compound  space group  system  method  remark  anisotropic component (A∥ − A_iso)/2 of the ⁹¹Zr hyperfine tensor [MHz]
monoclinic zirconium(IV) oxide  P21/c  Ta–Sc complex (Ta_Zr–Sc_Zr), charge -1, spin 1/2, about C1 symmetry, nucleus: Zr with 7 O at 2.06 to 2.26 Å, 3.47 Å from the atom with the most spin  r2SCAN on HSE06 geometries  hardly checked against measurements for such a metal; the isotropic part lacks core polarization; in a test radical the isotropic part was over 25% off the all-electron value  -0.83
sapphire (aluminum(III) oxide)  -  Zr–Ge complex (Zr_Al–Ge_Al), charge -1, spin 1/2, about C3 symmetry, nucleus: Zr with 6 O at 2.01 to 2.18 Å, part of the defect, 2.68 Å from the atom with the most spin  HSE06 hybrid DFT  the isotropic part lacks core polarization  -7.75
HfZrO4 (hafnium zirconate)  Pc  Y–W complex (Y_Hf–W_Hf), polar orthorhombic phase, Hf and Zr in alternate (001) planes, charge -1, spin 1, about C1 symmetry, nucleus: Zr with 7 O at 2.05 to 2.24 Å, 3.43 Å from the atom with the most spin  HSE06 hybrid DFT  hardly checked against measurements for such a metal; the isotropic part lacks core polarization  -0.41
alpha-quartz silicon(IV) oxide  P3221  Na–Zr complex (Na_i–Zr_Si), charge 0, spin 1/2, about C1 symmetry, nucleus: Zr with 4 O at 1.97 to 2.06 Å, part of the defect and with the most spin  HSE06 hybrid DFT  hardly checked against measurements for such a metal; this charge is never the stable one; the orbital term is left out, and may be large; the isotropic part lacks core polarization  13.4
ZrSiO4  I41/amd  vacancy of O next to a vacancy of Si, charge -3, spin 1/2, about Cs symmetry, nucleus: Zr with 7 O at 2.14 to 2.30 Å, with the most spin  r2SCAN on HSE06 geometries  hardly checked against measurements for such a metal; the orbital term is left out, and may be large; the isotropic part lacks core polarization; in a test radical the isotropic part was over 25% off the all-electron value  -18.7